DFT results

YRh2 (P63/mmc), (10-10) surface / r2SCAN+rVV10 / γ_surf 2.10 J m⁻²
TaWB (Cmcm), (101) surface / DFT (r2SCAN) / γ_surf 3.38 J m⁻²
orthorhombic Ge2SeS (Pmc21, orthorhombic) / r2SCAN+rVV10 / ρ_calc 4.75 g cm⁻³ / decomposition energy ΔEd (compound minus competing phases) 31 meV/atom / E_coh per atom 3.70 eV per atom
rock-salt zinc(II) oxide (Fm-3m, cubic) / r2SCAN+rVV10 / E_form -1.59 eV per atom [lab value: ZnO (wurtzite, P63mc): formation enthalpy = -350.5 kJ/mol (298.15 K)]
monoclinic YBaCl5 (C2/c, monoclinic), (041) facet / DFT (r2SCAN) / γ_surf 0.27 J m⁻²
TaSe3 (P21/m), (20-1) surface / rev-vdW-DF2 / γ_surf 0.29 J m⁻²
rhombohedral BiLu3O6 (R-3, rhombohedral) / DFT (r2SCAN) / modulus of elasticity in shear 60 GPa / Young's modulus E 160 GPa
cubic perovskite NbSrO3 (Pm-3m, cubic), (100) facet / r2SCAN+rVV10 / γ_surf 1.50 J m⁻²